Computed values

Crystal  Symmetry  Case  Theory  Result
WVO4  P-421m, no. 113  Nb(W) defect, 25% Nb  PBEsol+U  electronic DOS in a window of about ±0.4 eV centered on the Fermi energy 0.360 states/eV per atom; spin polarization ratio near the Fermi energy 18.37 %; largest atomic spin magnetic moment 2.240 μB
Ba2Ag4Ga3Al  C222, no. 21  Cu(Ag) defect (site 1 of 3), 1 in 12  rev-vdW-DF2  electronic DOS in a window of about ±0.4 eV centered on the Fermi energy 0.568 states/eV per atom